Crystal; Symmetry; Case; Method; Result
Rb2CaZn2Se4; C2/m; (010) surface, 6.2 Å film; hybrid DFT (HSE06); "mean distance to the nearest neighbour 2.648 Å; distance between the film's outermost nuclei 4.391 Å; shortest distance between two atoms 2.247 Å"
CoNi2; No. 15; (100)-oriented surface, slab thickness = 8.0 Å; DFT (r2SCAN); "mean distance to the nearest neighbour 2.409 Å; distance between the film's outermost nuclei 6.022 Å; shortest distance between two atoms 2.407 Å"
NiO6V2; No. 38; (010)-oriented surface, slab thickness = 5.3 Å; hybrid DFT (HSE06); "mean distance to the nearest neighbour 1.709 Å; distance between the film's outermost nuclei 5.707 Å; shortest distance between two atoms 1.559 Å"
L12 Pd3Ti; -; (311)-oriented surface, slab thickness = 3.5 Å; DFT (r2SCAN); "mean distance to the nearest neighbour 2.499 Å; distance between the film's outermost nuclei 2.544 Å; shortest distance between two atoms 2.431 Å"
AsRhS; No. 198; (110)-oriented surface, slab thickness = 8.1 Å; DFT (r2SCAN); "mean distance to the nearest neighbour 2.322 Å; distance between the film's outermost nuclei 7.888 Å; shortest distance between two atoms 2.221 Å"
Se10Sn3Ti2; No. 12; two-dimensional (2D) nanosheet, 2L; rVV10; "mean distance to the nearest neighbour 2.644 Å; height between the outermost atoms 9.638 Å; mean spacing of the layers 6.141 Å"
AlZnZr2; No. 139; (100)-oriented surface, slab thickness = 8.6 Å; DFT (r2SCAN); "mean distance to the nearest neighbour 2.880 Å; distance between the film's outermost nuclei 6.502 Å; shortest distance between two atoms 2.860 Å"
CuLaRhY; No. 216; (110)-oriented surface, slab thickness = 4.9 Å; DFT (r2SCAN); "mean distance to the nearest neighbour 2.679 Å; distance between the film's outermost nuclei 2.977 Å; shortest distance between two atoms 2.578 Å"